DFT results

With HSE12s, we obtain for Co6SiGe in Fm-3m a bulk modulus of 143 GPa.

With DFT (PBEsol), we obtain for orthorhombic yttrium scandium aluminum nitride (Y2ScAlN4) in Pmmm a bulk modulus of 187 GPa.

Calculations on Hg3ZnTe4 in I-42m with GAM yield a bulk modulus of 28 GPa.

With rVV10, we obtain for Be4Br6ICl in P1 a bulk modulus of 12 GPa.

Calculations on Sr2Cu2GeSi in P4mm with PET-OMat-S (machine-learned potential) yield a bulk modulus of 45 GPa.

With r2SCAN meta-GGA, we obtain for hexagonal hafnium platinum silicide (HfPtSi) in P-62m a bulk modulus of 202 GPa.

With PET-OMat-S (machine-learned potential), we obtain for tetragonal Y3OsZn2 intermetallic in P4/mmm a bulk modulus of 71 GPa.

With DFT (PBEsol), we obtain for triclinic LuAsSSe3 in P1 a bulk modulus of 38 GPa.